Calculated properties

Calculations on a short-circuited Pt(111)/wurtzite Al0.67Sc0.33N(0001)/Pt(111) capacitor (8 cation planes thick, ordered alloy with zigzag chains of the rarer cation, fcc Pt strained to fit the film, abrupt single-domain model, with 1/3 H added for each outermost cation at its top interface, polarized toward the top interface, at the interface that the polarization points away from) with r²SCAN+rVV10 (remark: not checked against measurements) yield an areal density of contacts from the film's N to the electrode's Pt of 10.9 per nm², a shortest length of contacts from the film's N to the electrode's Pt of 2.09 Å, a mean length of contacts from the film's N to the electrode's Pt of 2.12 Å, an areal density of contacts from the film's Sc to the electrode's Pt of 14.5 per nm², a shortest length of contacts from the film's Sc to the electrode's Pt of 2.66 Å and a mean length of contacts from the film's Sc to the electrode's Pt of 3.32 Å.

Calculations on a shorted capacitor of wurtzite AlN (0001) between Pt(111) electrodes (12 cation planes thick, fcc Pt strained to fit the film, abrupt single-domain model, at the interface that the polarization points away from) with r²SCAN+rVV10 (remark: not checked against measurements; an electrode reconstructed) yield an areal density of contacts from the film's N to the electrode's Pt of 12.0 per nm², a shortest length of contacts from the film's N to the electrode's Pt of 2.16 Å, a mean length of contacts from the film's N to the electrode's Pt of 2.16 Å, an areal density of contacts from the film's Al to the electrode's Pt of 28.0 per nm², a shortest length of contacts from the film's Al to the electrode's Pt of 2.79 Å and a mean length of contacts from the film's Al to the electrode's Pt of 3.00 Å.